Simulation summary

In2GaAlN4 (P-42m) by PET-OMat-S (machine-learned potential) -> V/N 13.5 Å³/atom
In2PAs (R3m), +1% biaxial strain in the (0001) plane by PBEsol -> V/N 27.1 Å³/atom